Compound & Space group & System & Functional & Remark & Result \\
\hline
cyclo[CH2CH2CH2CH2CH](ads) → cyclo[CH2CH2CH2CHCH](ads) + H(ads) on Si/Ti-terminated TiSi2(131) (C54 structure, axes a < b < c) & - & - & RPBE//rev-vdW-DF2 & not checked against measurements & reaction energy at infinite separation of the adsorbed species 0.24 eV \\
w-aluminum nitride & - & titanium–sulfur defect pair (TiAl–SN), charge 0, spin 1, about C3v symmetry, nucleus: N with 4 Al at 1.93 to 1.94 Å and 1 Ti at 2.42 Å, 2.42 Å from the atom with the most spin & HSE06 & - & isotropic part of the nitrogen-14 hyperfine tensor -1.07 MHz; ¹⁴N anisotropic hyperfine constant b (A∥ = a + 2b) -0.38 MHz; ¹⁴N quadrupole coupling constant e²qQ/h 0.53 MHz; η 0.00; ∫(ρ↑ − ρ↓) dV over the atom's Voronoi cell 0.040 electrons; s contribution to the site's PAW-sphere spin magnetisation -0.001 electrons \\
indium(III) arsenide & F-43m, no. 216 & stretched along [211], otherwise unconstrained & r²SCAN & - & ρv² of the slowest elastic wave at 17.5% elongation 6.0 GPa \\
hafnon (hafnium orthosilicate) & - & scandium dopant on a hafnium site (ScHf), charge 0, spin 1/2, about C1 symmetry, nucleus: O with 1 Si at 1.61 Å and 2 Hf at 2.12 to 2.26 Å, 2.63 Å from the atom with the most spin & DD-PBE0 on HSE06 geometries & a lower, rearranged state exists & isotropic hyperfine parameter a for ¹⁷O -2.14 MHz; anisotropic part b of the ¹⁷O hyperfine interaction (A∥ = a_iso + 2b) -6.81 MHz; ¹⁷O quadrupole coupling constant -2.50 MHz; ∫(ρ↑ − ρ↓) dV over the atom's Voronoi cell 0.036 electrons \\
amorphous InZnO_x (In/Zn = 1/1) & - & O atom (neighbours Zn at 2.06 Å (which has 4 O), Zn at 2.17 Å (5 O), In at 2.22 Å (6 O), In at 2.29 Å (6 O), In at 2.29 Å (6 O)), quenched structure 6, no defects, broadening of 1 eV, energy axis shifted so the ZnO peak matches experiment & r2SCAN with a full core hole & not checked against measurements; a learned potential made the glass & oxygen K-edge photoabsorption cross section at peak 1 of 3 1.07 Mb; σ_abs at O K-edge peak 2 of 3 0.86 Mb; photoabsorption cross-section σ at the 3rd of 3 O K-edge peaks 0.90 Mb \\
gaseous GeMe3(Me-amd) & - & name: (N,N'-dimethylacetamidinato)trimethylgermane & G0W0@ωB97X-D3(BJ)//ωB97X-D3(BJ) & - & E_B of occupied level 1 (numbered from the HOMO, degenerate levels grouped) 7.9 eV; E_B of occupied level 2 (numbered from the HOMO, degenerate levels grouped) 8.9 eV; E_B of occupied level 3 (numbered from the HOMO, degenerate levels grouped) 10.3 eV; E_B of occupied level 4 (numbered from the HOMO, degenerate levels grouped) 11.4 eV; E_B of occupied level 5 (numbered from the HOMO, degenerate levels grouped) 11.5 eV; E_B of occupied level 6 (numbered from the HOMO, degenerate levels grouped) 13.2 eV \\
monoclinic HfO2 & P21/c & F on O's site next to In on Hf's site, charge +1, spin 1/2, on the O site with 3 Hf at a mean 2.08 Å, about C1 symmetry, nucleus: Hf with 7 O at 2.04 to 2.20 Å, 2.14 Å from the atom with the most spin & HSE06 & - & ∫(ρ↑ − ρ↓) dV over the atom's Voronoi cell -0.015 electrons; s contribution to the site's PAW-sphere spin magnetisation -0.001 electrons; p-projected spin magnetization within the atom's PAW sphere -0.001 electrons; d-projected spin magnetization within the atom's PAW sphere -0.016 electrons \\
c-silicon & - & tellurium–antimony defect pair (TeSi–SbSi), charge 0, spin 1/2, about C3v symmetry, nucleus: Si with 4 Si at 2.35 to 2.36 Å, 5.72 Å from the atom with the most spin, mean of 6 alike & r2SCAN on HSE06 geometries & the cell is far too small for this state & ∫(ρ↑ − ρ↓) dV over the atom's Voronoi cell 0.007 electrons \\
reaction Al(CH3)2Cl* → Al(CH3)Cl* + CH3* on Al-terminated RuAl(100) precovered with 2.5 Me-amd per nm² & - & 1.61 nm² cell, Me-amd: N,N'-dimethylacetamidinate & rev-vdW-DF2 & the layer rearranges into a higher form than its reference, and a lower one may exist & TS Al···C distance (bond cleavage) 3.57 Å; absolute value of the transition-state imaginary frequency, frozen slab 192 cm⁻¹; q_Bader(ads) at the TS -0.54 e; ZPE(TS) − ZPE(reactant state) -0.04 eV \\
isolated Ru adatom on Cu(100) whose top layer contains W at a fraction of 1/4 & - & - & RPBE & not checked against measurements; a lower site may have been missed; the adatom is metastable, as it's lower once it enters or rearranges the surface; it may sink or react before it hops; the adatom is partly embedded, or the surface buckles under it; the added element's arrangement is assumed & surface migration energy by the hopping mechanism, easiest direction 0.508 eV; exchange diffusion barrier with a surface atom 0.560 eV \\
gaseous Sb(CF3)2 & - & name: bis(trifluoromethyl)antimony & G0W0@ωB97X-D3(BJ)//ωB97X-D3(BJ) & not checked against measurements & E_B of occupied level 7 (numbered from the HOMO, degenerate levels grouped) 16.3 eV; E_B of occupied level 8 (numbered from the HOMO, degenerate levels grouped) 16.9 eV; E_B of occupied level 9 (numbered from the HOMO, degenerate levels grouped) 16.9 eV; E_B of occupied level 10 (numbered from the HOMO, degenerate levels grouped) 19.3 eV; E_B of occupied level 11 (numbered from the HOMO, degenerate levels grouped) 20.2 eV; E_B of occupied level 12 (numbered from the HOMO, degenerate levels grouped) 20.8 eV \\
TS for O hopping inward at the stepped Rh(211) face & - & θ_O = 9.9 nm⁻² (7 atoms/cell), least-bound adatom between its lowest on-surface minimum and its lowest subsurface minimum at depth ≤ 2.15 Å, rest of the adlayer still adsorbed & rev-vdW-DF2 & the saddle leads to a state with another adatom moved & largest atomic displacement in the host lattice caused by all the cell's oxygen atoms together 1.00 Å; E_strain of the host lattice (whole cell, due to all O atoms) 3.73 eV \\
Sb replacing Si at the NiSi2(111)/TiN(111) coincidence interface (Si-terminated NiSi2, N-terminated TiN) & - & solute at an Si site, 3.2 Å from the interface plane, 0.88 nm² of interface per solute atom, matching 7:12 surface unit cells, rotated 10.9°, TiN at -2.8% and -2.8% strain & r²SCAN & not checked against measurements; an idealized interface, with no sites tried inside the TiN & segregation energy relative to a substitutional site in bulk NiSi2 (negative = favorable segregation) -1.20 eV \\
divanadium nitride & P-31m, no. 162 & Rh impurity, chemical potentials bounded by the elemental phases or spontaneous vacancy formation, competing compounds not considered & optB86b-vdW on r2SCAN geometries & not checked against measurements & equilibrium interstitial diffusion activation energy Q in the V-rich limit, measured from its lowest-energy site 4.01 eV; equilibrium interstitial diffusion activation energy Q in the N-rich limit, measured from its lowest-energy site 5.65 eV \\
amorphous oxide with a metal composition of In:Ga:Zn = 1:1:4 & - & O atom (bonded to 1 In and 3 Zn; 3.00 Å from the defect) at an O vacancy holding two H (charge 0; as two H on metals; the missing O was bonded to 2 In and 2 Zn; nearest metals In at 2.0 Å, Zn at 2.1 Å, Zn at 2.2 Å, In at 2.9 Å and Ga at 3.1 Å) & HSE06 on r2SCAN geometries & such values missed their lab check; a learned potential made the glass & C_Q(¹⁷O) 2.00 MHz \\
Al substituting for Cu at the coincidence interface of Al-terminated θ-CuAl2(001) with Ta-terminated WC-type TaN(0001) & - & TaN strained 0.1% and -3.7% to fit a 3:15 surface-cell match at 15°, antisite density one per 1.08 nm² & RPBE & not checked against measurements; an idealized interface, with no sites tried inside the TaN & minimum segregation energy over all sites, relative to a substitutional site in bulk CuAl2 (negative if bound) -0.43 eV \\